DFT results

| compound | symmetry | theory | result |
|---|---|---|---|
| MnInTiTe3 | P21/m, No. 11 | r2SCAN+rVV10 | formation energy from the elements -0.56 eV/atom |
| W2Mo | Fmmm, No. 69 | r2SCAN | DOS at E_F with SOC 0.40 per eV per atom |
| Hf3Ni4As4 | Pm, No. 6 | r2SCAN | N_5d(E_F) of Hf in states/(eV·Hf atom) 0.20; N_3d(E_F) of Ni in states/(eV·Ni atom) 0.15; N_4s(E_F) of As in states/(eV·As atom) 0.006; N_4p(E_F) of As in states/(eV·As atom) 0.061 |
| Ag2CrO2(PO4) | C2/m, No. 12 | r2SCAN+U | ⟨q_Bader⟩(Ag) 0.75 e; ⟨q_Bader⟩(Cr) 2.17 e; ⟨q_Bader⟩(P) 3.88 e; ⟨q_Bader⟩(O) -1.26 e |
| K2Na3TlCl6 | C2/m, No. 12 | r2SCAN+rVV10 | K 3p electron count per atom (filled states) 6.0; centroid of the occupied K 3p PDOS (E_VBM = 0) -12.02 eV; Tl 6s electron count per atom (filled states) 1.9; centroid of the occupied Tl 6s PDOS (E_VBM = 0) -3.12 eV; Tl 6p electron count per atom (filled states) 0.8; Cl 3p electron count per atom (filled states) 5.7 |
| PdAu2Sn4 | C2/m, No. 12 | r2SCAN | Pd 4d electron count per atom (filled states) 9.3; E_F-referenced center of mass of the occupied Pd 4d partial DOS -3.67 eV; Au 5d electron count per atom (filled states) 9.6; E_F-referenced center of mass of the occupied Au 5d partial DOS -5.18 eV; Sn 5s electron count per atom (filled states) 1.6; E_F-referenced center of mass of the occupied Sn 5s partial DOS -7.12 eV |
| Rb3Y2BiSe6 | C2/m, No. 12 | HSE06 | calculated minimum direct band gap 3.56 eV; calculated energy gap including spin-orbit interaction 2.67 eV; calculated E_g^dir (with SOC) 2.69 eV |
| ScNiPt6 | P4/mmm, No. 123 | r2SCAN | worst-axis resistivity scaling figure of merit ρ_0 × λ 11.6 ×10⁻¹⁶ Ω m² |
| Nb2P4O15 | P21 | r2SCAN | electron effective mass m* 7.50 m0 |
| KSbB2O6 | Cc | r2SCAN shifted to the HSE06 gap | zero-frequency electronic refractive index 1.67; electronic part of the relative permittivity (ε_el) 2.77; refractive index at 589 nm 1.68; double refraction at long wavelengths 0.082; optical anisotropy Δn (589 nm) 0.085; Abbe coefficient 56 |
| rubidium pentafluoroantimonate(III) (Rb2SbF5) | Cmcm, No. 63 | r2SCAN | pressure coefficient of the band gap dE_g/dP 54.1 meV/GPa; calculated bandgap volume deformation potential α_V -1.20 eV; calculated volume deformation potential of the minimum direct band gap -1.17 eV; bulk modulus (K) 22.2 GPa |
| Ba(AsF6)2 | P1 | r2SCAN+rVV10 | formation energy from the elements -2.77 eV/atom |
| Cr2FeZnN | P4/mmm, No. 123 | r2SCAN | N(E_F) 0.51 per eV per atom |
| CaPdO3 | P6322, No. 182 | r2SCAN | electron effective mass in the ab plane 7.1 m0; electron effective mass m_e* along the c direction 1.5 m0 |
| Tutton salt Rb2Mn(SeO4)2·6H2O | - | r2SCAN+U | width of the fully spin-polarized energy window below the VBM 1.85 eV; spin splitting between the conduction band edges 0.06 eV |
| SrPH | P21/m, No. 11 | r2SCAN shifted to the HSE06 gap | calculated excess of the optical onset over the energy gap 0.92 eV; photon energy at which the direct absorption coefficient reaches 10 μm⁻¹ 2.62 eV; direct-transition absorption coefficient α(589 nm) 0.20 per μm; ideal solar cell efficiency for a 0.5 μm thick absorber with direct absorption only 10.3 % |